DFT results

Compound; Space group; Functional; Result
LaIrSi3; I4mm; r2SCAN meta-GGA; g(EF) 0.31 per eV per atom
YMgGa6; P4/mmm, No. 123; r2SCAN meta-GGA; "absorption cross section per particle volume (C_abs/V) for a small sphere immersed in water, 400 to 700 nm 6.8 μm²/μm³; absorption cross section per particle volume (C_abs/V) for a small sphere immersed in water, 700 to 1350 nm 2.0 μm²/μm³"
Pd4AgP; C2/c, No. 15; r2SCAN meta-GGA; atomic volume 15.9 Å³ per atom
CaLaCuSi3; Fmmm, No. 69; r2SCAN meta-GGA; g(EF) 0.42 per eV per atom
C8H16Cl5NbO2; P-1, No. 2; r2SCAN+rVV10; energy separation ΔE to the next valence band 0.01 eV
LaAu5In; P4/nmm, No. 129; r2SCAN meta-GGA; "bandwidth of hyperbolic dispersion 0.00 eV; ⟨ε2^inter⟩ (800–2500 nm) 36"
Zr4TiZn; Cmmm, No. 65; r2SCAN meta-GGA; "saturation magnetic polarisation Js 0.27 T; spin polarization at the Fermi level 14 %"
C6H5N5; Cc; r2SCAN+rVV10; C46 13.1 GPa
FeGeSi30; P1, No. 1; r2SCAN meta-GGA; net magnetization 0.00 μ_B/atom
Li2Pd(OH)6·2H2O; P21/c, No. 14; r2SCAN+rVV10; "in-plane electron mass 2.9 m_0; DOS effective mass md* of the conduction band 3.0 m_0; conduction band effective density of states Nc at 300 K 1.3e+20 per cm³; energy separation to the next conduction band 0.00 eV; hole effective mass mh* 7.4 m_0; hole mass mh along the layers 5.2 m_0"
C7H12Ag3N3O6S; P-1, No. 2; r2SCAN+rVV10; "mean Ag Bader volume 21.7 Å³; mean C Bader volume 8.7 Å³; mean O Bader volume 15.4 Å³; mean N Bader volume 15.2 Å³; mean H Bader volume 3.7 Å³; mean S Bader volume 5.1 Å³"
VCr2Fe; F-43m; r2SCAN meta-GGA; net magnetization 0.22 μ_B/atom